Simulation summary

According to r2SCAN+rVV10 with HSE06 band edges, trigonal Ta2C(0001)/rhombohedral InSe(0001), coincidence cell 2 (remark: this method failed a lab check: a barrier's change between two metals on one substrate) has an n-type barrier height of 0.757 eV and a p-type barrier height of 0.367 eV.

According to r2SCAN+rVV10, cubic HfN(100) on top of orthorhombic Ag2SiO3(001) (remark: this method failed a lab check: work of separation) has a separation work of 2.64 J m⁻².

At the r2SCAN+rVV10 level, P-3m1 CaCd2P2(10-11) on I-42d AgAlSe2(110) shows a separation work of 0.587 J m⁻², a shortest distance across the interface of 2.41 Å and a dipole potential step across the interface of -1.41 eV.

At the r2SCAN+rVV10 level, cubic La2Hf2O7(110) on top of cubic CdSe(110) shows a separation work of 0.472 J m⁻², a shortest distance across the interface of 2.15 Å and a dipole potential step across the interface of -0.807 eV.

According to HSE06 + SOC, Al0.125Ga0.875N/Al0.3125Ga0.6875N on AlN(0001) has a CBM of Al0.3125Ga0.6875N relative to Al0.125Ga0.875N of 0.231 eV, a calculated energy gap of Al0.125Ga0.875N of 3.58 eV and a calculated energy gap of Al0.3125Ga0.6875N of 3.97 eV.

According to r2SCAN+rVV10, rhombohedral MgPdF6(11-20) on top of β-TeO3(11-20), coincidence cell 4 has a separation work of 1.39 J m⁻², a shortest distance across the interface of 1.96 Å and a dipole potential step across the interface of 0.575 eV.

According to r2SCAN+rVV10, cubic TiN(100) on top of rhombohedral LaAlO3(11-20) has a shortest distance across the interface of 1.97 Å and a dipole potential step across the interface of -0.230 eV.

At the r2SCAN+rVV10 level, tetragonal NbAs(103) on top of γ-Sr2GeSe4(010) (remark: this method failed a lab check: work of separation) shows a separation work of 0.621 J m⁻².

At the r2SCAN+rVV10 level, face-centered cubic Pt(100) on top of orthorhombic CaZrO3(100), coincidence cell 4 (remark: this method failed a lab check: work of separation) shows a separation work of 1.77 J m⁻².

According to r2SCAN+rVV10, tetragonal CrO2(100) on top of cubic TiC(100), coincidence cell 2 has a separation work of 1.20 J m⁻², a shortest distance across the interface of 1.96 Å and a ΔΦ (CrO2 relative to TiC) of 1.84 eV.

According to r2SCAN+rVV10, face-centered cubic Pb(110) on top of monoclinic AlNbO4(001) (remark: this method failed a lab check: work of separation) has a separation work of 0.336 J m⁻².

According to r2SCAN+rVV10, hexagonal ZnO(10-10) on top of tetragonal Ca2ZnN2(110) has a separation work of 1.60 J m⁻², a shortest distance across the interface of 2.14 Å and a dipole potential step across the interface of 2.18 eV.

At the r2SCAN+rVV10 with HSE06 band edges level, cubic AlP(111)A with an InSe(0001) [P6_3/mmc] overlayer shows a VBM of InSe relative to AlP of -0.749 eV and a CBM of InSe relative to AlP of -1.89 eV.

At the r2SCAN+rVV10 level, Pm-3m Sr3BiN(110) on I-42m NiSi3P4(102) shows a separation work of 0.864 J m⁻², a shortest distance across the interface of 3.04 Å and a dipole potential step across the interface of -3.21 eV.

At the r2SCAN+rVV10 level, cubic CdSe(110) on top of tetragonal CdSnAs2(110) shows a separation work of 1.08 J m⁻², a shortest distance across the interface of 2.58 Å and a dipole potential step across the interface of 0.199 eV.

According to r2SCAN+rVV10 with HSE06 band edges, P4/nmm LaCuOSe(101) on R-3c Al2O3(0001) has a VBM of LaCuOSe relative to Al2O3 of 3.80 eV and a CBM of LaCuOSe relative to Al2O3 of -1.77 eV.

At the r2SCAN+rVV10 with HSE06 band edges level, cubic GaAs(100) with a cubic MgSe(100) overlayer, coincidence cell 2 shows a VBM of MgSe relative to GaAs of -1.32 eV and a CBM of MgSe relative to GaAs of -0.0875 eV.

According to r2SCAN+rVV10, orthorhombic Ba2ZnSb2(010) on top of trigonal CdAs2O6(10-10) has a separation work of 1.04 J m⁻², a shortest distance across the interface of 2.65 Å and a dipole potential step across the interface of -3.02 eV.

According to r2SCAN+rVV10, cubic Ir(111) on top of rhombohedral Ti5Al2C3(0001) has a separation work of 6.18 J m⁻², a shortest distance across the interface of 2.51 Å and a ΔΦ (Ir relative to Ti5Al2C3) of 0.825 eV.

At the r2SCAN+rVV10 with HSE06 band edges level, WTeS on ZrS2 shows a CBM of WTeS relative to ZrS2 of 0.599 eV.

At the r²SCAN level, the (211) surface of Er2MgGa2 (P4/mbm) shows an E_surf of 1.28 J m⁻².

According to r2SCAN+rVV10 with HSE06 band edges, cubic RbH(100) with a tetragonal K2PdCl4(001) overlayer has a VBM of K2PdCl4 relative to RbH of -2.05 eV and a CBM of K2PdCl4 relative to RbH of -2.90 eV.

At the r2SCAN+rVV10 with HSE06 band edges level, monoclinic MoO2(010)/L-Mg2NF(001) (remark: this method failed a lab check: a barrier's change between two metals on one substrate) shows an n-type barrier height of 2.15 eV and a p-type barrier height of 1.52 eV.

According to r2SCAN+rVV10 with HSE06 band edges, tetragonal BAsO4(100) with a cubic InSb(110) overlayer has a VBM of InSb relative to BAsO4 of 6.53 eV.

According to r2SCAN with HSE06 band edges, the a-ZrO2/Cu3V interface (remark: a learned potential made the glass; doubtful) has a p-type barrier height of 3.88 eV.

According to r²SCAN, Sc10Pb4N3 (I4/mmm, No. 139) has a net spin moment of 0.00 Bohr magnetons per atom.

At the r2SCAN+rVV10 level, wurtzite-derived Zn2PN3(100) on top of orthorhombic OsAs2(010) shows a separation work of 0.966 J m⁻², a shortest distance across the interface of 1.95 Å and a dipole potential step across the interface of -0.746 eV.

At the r2SCAN+rVV10 level, hexagonal WN(10-10) on top of hexagonal YSi2(11-20), coincidence cell 3 shows a separation work of 1.46 J m⁻², a shortest distance across the interface of 1.80 Å and a ΔΦ (WN relative to YSi2) of 1.35 eV.

At the r2SCAN+rVV10 with HSE06 band edges level, P4/mmm SrNb4O6(001) on I-4m2 KGa3(112) (remark: this method failed a lab check: a barrier's change between two metals on one substrate) shows an n-type barrier height of 0.582 eV and a p-type barrier height of -0.0631 eV.

At the HSE06+TS (on r2SCAN+D4's structures) level, YBiTe3 (R3m, No. 160) (scheme: MBD-FI, parts: layers) shows a HSE06+TS exfoliation energy of 24.5 meV Å⁻².

According to r2SCAN+rVV10 with HSE06 band edges, orthorhombic GeSe(100) with a hexagonal BN(0001) overlayer has a VBM of BN relative to GeSe of -1.79 eV and a CBM of BN relative to GeSe of 2.39 eV.

According to r2SCAN+rVV10, F-43m InSb(100) on P4mm BaTiO3(100), fit 2 has a separation work of 0.679 J m⁻², a shortest distance across the interface of 2.28 Å and a dipole potential step across the interface of 0.292 eV.